Calculated properties

Crystal  Symmetry  Theory  Volume per atom [Å³ per atom]
Li₃Ba₂TaN₄  C2/c, #15  r²SCAN  15.4
Sr2ScTaO6  P21/c  r²SCAN  13.1
TaMn₃  Fm-3m, #225  r²SCAN  14.9
Li2Mg3Si2  R3m  r2SCAN+rVV10  18.2